Simulation summary

With rev-vdW-DF2, we obtain for the elementary step acac* + N2H4* -> Hacac* + NH2NH* on the Ir(211) surface (Hacac: acetylacetone (enol), acac: acetylacetonate) (remark: this method missed its lab check) an activation barrier with respect to the separately adsorbed reactants of 1.10 eV.

Calculations on Al(CH3)3Cl* + RhCl2* → Al(CH3)2Cl* + Rh(CH3)Cl2* on Rh(111) with r2SCAN+rVV10//rev-vdW-DF2 (remark: the same calculation in rev-vdW-DF2 missed its lab check; a pose with a barely broken bond is lower; only an estimate, as no saddle converged; the slab's lower magnetic state isn't used; further bonds break past the saddle) yield an activation barrier with respect to the separately adsorbed reactants of 0.17 eV.

With optB88-vdW//rev-vdW-DF2, we obtain for the elementary step CH2CHCHCH2* + O* → CH2CHCCH2* + OH* on Ru(10-15) (remark: the same calculation in rev-vdW-DF2 missed its lab check) an activation barrier with respect to the separately adsorbed reactants of 2.15 eV.

Calculations on Al(CH3)3* + MoOF4* → Al(CH3)3F* + MoOF3* on Mo(110) with rev-vdW-DF2 (remark: this method missed its lab check; the barrier may be too low, as DFT didn't follow the whole path) yield an activation barrier with respect to the separately adsorbed reactants of 0.28 eV.

Calculations on the reaction TiCpCl2* + AlH3Cl* → TiHCpCl2* + AlH2Cl* on Al-terminated Al3Ti(110) with RPBE//rev-vdW-DF2 (remark: only an estimate, as no saddle converged) yield an activation barrier with respect to the separately adsorbed reactants of 0.47 eV.

Calculations on the surface reaction Al(CH3)3Cl* + Cu* → Al(CH3)2Cl* + Cu(CH3)* on the Al-terminated (001) surface of θ-CuAl2 with rev-vdW-DF2 (remark: this method missed its lab check; the surface itself rearranges; the saddle is only one stage's, and another may be higher; DFT didn't follow the whole path) yield an activation barrier with respect to the separately adsorbed reactants of 0.32 eV.

Calculations on the reaction Al(CH3CH(CH2)CH3)3Cl* + CoCl* → Al(CH3CH(CH2)CH3)2Cl* + Co(CH3CH(CH2)CH3)Cl* on Al/Co-terminated CoAl(110) with RPBE//rev-vdW-DF2 (remark: the program warned about an electronic state; may include the slab's own magnetism; further bonds break past the saddle) yield an activation barrier with respect to the separately adsorbed reactants of 0.74 eV.

With RPBE//rev-vdW-DF2, we obtain for the elementary step CH2CCH* + O* → CH2CC* + OH* on Cu(111) an activation barrier with respect to the separately adsorbed reactants of 0.77 eV.

With optB88-vdW//rev-vdW-DF2, we obtain for the reaction MoO2Cl2* + Si* → MoO2Cl* + SiCl* on Si-terminated tetragonal MoSi2(112) precovered with 16.9 Si per nm² (surface cell area 1.24 nm²) (remark: the same calculation in rev-vdW-DF2 missed its lab check on clean surfaces' barriers; the surface itself rearranges; the layer rearranges into a lower form than its reference; the layer has a lower arrangement that the search missed; the barrier may be too low, as DFT didn't follow the whole path; DFT didn't follow the whole path) an activation barrier with respect to the separately adsorbed reactants of 0.28 eV.

With rev-vdW-DF2, we obtain for the reaction Al(C2H5)3Cl* + Ti(N(CH3)2)2Cl* → Ti(N(CH3)2)2(C2H5)Cl* + Al(C2H5)2Cl* on Al-terminated γ-TiAl(110) (remark: this method missed its lab check; DFT didn't follow the whole path) an activation barrier with respect to the separately adsorbed reactants of 1.20 eV.